Simulation summary

system of one N2 molecule and an unsupported graphene layer with a naphthalene-like C10 unit cut out and each of the 8 rim atoms functionalized with one H / r2SCAN+rVV10 (remark: r2SCAN+rVV10 missed its lab check on the few such cases measured) / relative energy of the membrane-crossing TS (free gas + sheet = 0) 0.237 eV / physisorption binding energy Eb (negative for a bound state) -0.125 eV / ΔE‡ for passage through the sheet from the physisorption well 0.36 eV